| Crystal | Case | Functional | Remark | Result |
|---|---|---|---|---|
| pristine TiN(100) | H2 adsorbed on a full inhibitor layer of pyrrole (bound by pyrrole → C4H4N* + ½ H2; 3.9 per nm²), 1.78 nm² surface unit cell | optB88-vdW//r2SCAN+rVV10 | r2SCAN+rVV10 missed its lab check on layers' densities and losses; includes a rearrangement of the surface | adsorption energy for molecular (undissociated) adsorption, negative if favorable -0.12 eV |
| amorphous SiO2 with 4.1 OH per nm² | reaction O-H* + Ru(EtCp)(NC4H4) → O-Ru(EtCp)* + pyrrole (Ru(EtCp)(NC4H4) = (ethylcyclopentadienyl)(pyrrolyl)ruthenium) at a full inhibitor layer of (dimethylamino)trimethylsilane (bound by SiMe3(NMe2) + H* → SiC3H9* + C2H7N; 2.8 per nm²), less one molecule per cell,, 1.45 nm² cell, gas at 10 Pa | transition-state theory on HSE06-D3(BJ)//r2SCAN+rVV10 | not checked against measurements; from a constrained structure, not a true saddle; one patch of a glass that a learned potential made; the slab has a lower form; the top may be a constrained point on the way into the layer; with estimated vibrations | log10 of the net turnover frequency in s⁻¹ at 150 °C, neglecting competing reactions -9.2; log10 of the net turnover frequency in s⁻¹ at 250 °C, neglecting competing reactions -7.5; log10 of the net turnover frequency in s⁻¹ at 350 °C, neglecting competing reactions -6.6 |
| pristine W(110) | reaction Ta(NtBu)(NMe2)3 → Ta(NtBu)(NMe2)2* + NMe2* (Ta(NtBu)(NMe2)3 = (tert-butylimido)tris(dimethylamido)tantalum) at a full inhibitor layer of butanethiol (bound by BuSH → C4H9S* + ½ H2; 6.1 per nm²), less one molecule per cell,, 1.48 nm² surface unit cell | rev-vdW-DF2//r2SCAN+rVV10 | not checked against measurements; from a constrained structure, not a true saddle; the reference layer relaxed to a lower form | ETS − E(separated reactants) 5.72 eV; activation barrier relative to the adsorbed state 6.35 eV; ΔETS, inhibited minus uninhibited surface, each at its best site 9.44 eV |
| bare Cu(111) | reaction AlH3(NMe3) → AlH3* + NMe3* (AlH3(NMe3) = trihydrido(trimethylamine)aluminium) at a full inhibitor layer of butanethiol (bound by BuSH → C4H9S* + ½ H2; 6.1 per nm²), 1.48 nm² cell, gas at 10 Pa | transition-state theory on rev-vdW-DF2//r2SCAN+rVV10 | not checked against measurements; a by-product's leaving isn't counted; a higher saddle may lie on the way; an unconfirmed saddle; includes a rearrangement of the surface; other bonds change too; the inhibitors move aside, over an unknown barrier; with estimated vibrations | log10 of the net turnover frequency in s⁻¹ at 150 °C, neglecting competing reactions -26.3; log10 of the net turnover frequency in s⁻¹ at 250 °C, neglecting competing reactions -21.3; log10 of the net turnover frequency in s⁻¹ at 350 °C, neglecting competing reactions -17.9 |
| amorphous Al2O3 with 7.2 OH per nm² | reaction [C8H18O3P]* + Mo(CO)6 → [C8H18O3P]Mo(CO)5* + CO at a full inhibitor layer of octylphosphonic acid (bound by OctPO3H2 → OctPO3H2*; 4.5 per nm²), less one molecule per cell,, 1.11 nm² cell, gas at 10 Pa | transition-state theory on HSE06-D3(BJ)//r2SCAN+rVV10 | not checked against measurements; one patch of a glass that a learned potential made; the reference layer relaxed to a lower form; the slab has a lower form; with estimated vibrations | log10 of the net turnover frequency in s⁻¹ at 150 °C, neglecting competing reactions -16.6; log10 of the net turnover frequency in s⁻¹ at 250 °C, neglecting competing reactions -13.5; log10 of the net turnover frequency in s⁻¹ at 350 °C, neglecting competing reactions -11.3 |
| Si(100)-(2×1), with one H on each dimer atom, carrying the product of Si-H* + Ru(tmm)(CO)3 → Si-Ru(CO)3(tmm·H)* | reaction Ru(CO)3(tmm·H)* + H2 → Ru(CO)2(tmm·H)(H2)* + CO, 1.18 nm² surface unit cell | rev-vdW-DF2//r2SCAN+rVV10 | not checked against measurements; from a constrained structure, not a true saddle; the precursor's own reaction is doubtful | activation barrier relative to the adsorbed state 1.33 eV; ETS − E(separated reactants) 1.29 eV |
| bare Ru(0001) | dimethylbis(methylcyclopentadienyl)hafnium adsorbed, 1.57 nm² cell | optB88-vdW//r2SCAN+rVV10 | not checked against measurements; the adsorbed molecule has a nearly broken bond | adsorption energy for molecular (undissociated) adsorption, negative if favorable -2.10 eV |
| NH2/NH-terminated amorphous Si3N4 (4.3 NH2/nm², 4.3 NH/nm²) | reaction N-H* + HfCp(NMe2)3 → N-Hf(C5H5)(NMe2)2* + HNMe2 (HfCp(NMe2)3 = (cyclopentadienyl)tris(dimethylamido)hafnium), 1.16 nm² surface unit cell | HSE06-D3(BJ)//r2SCAN+rVV10 | not checked against measurements; its edge-sharing tetrahedra may be unusually reactive; one patch of a glass that a learned potential made; the slab has a lower form | reaction energy to the adsorbed products, relative to the separated reactants -1.14 eV; overall energy change of reaction from isolated reactants to isolated products -1.06 eV; E_des of the gaseous product 0.08 eV |
| bare amorphous HfO2 | reaction MoO2Cl2 → MoO2Cl* + Cl* at a full inhibitor layer of aniline (bound by aniline → C6H6N* + H*; 1.7 per nm²), 1.19 nm² cell | rev-vdW-DF2//r2SCAN+rVV10 | not checked against measurements; in the adsorbed product the ligand only bridges to the surface; one patch of a glass that a learned potential made | reaction energy to the adsorbed products, relative to the separated reactants -0.88 eV |
| bare TiC(100) | reaction C4H9S* → C4H9* + S* at a full inhibitor layer of butanethiol (bound by BuSH → C4H9S* + H*; 2.5 per nm²), 1.21 nm² cell | rev-vdW-DF2//r2SCAN+rVV10 | r2SCAN+rVV10 missed its lab check on layers' densities and losses; a product that is written as adsorbed lies loose; the products may lie far above their lowest places | reaction energy excluding product desorption 0.71 eV |